Computed values

We ran r2SCAN meta-GGA on Ti2W3Ta3 (Immm) (at 16 GPa) and found that its lattice constant a is 3.165 Å, its lattice constant b is 4.441 Å, its lattice constant c is 17.92 Å, its density is 15.70 g/cm³, its mean distance to the nearest neighbour is 2.678 Å and its shortest distance from Ti to its first shell of neighbours is 2.630 Å.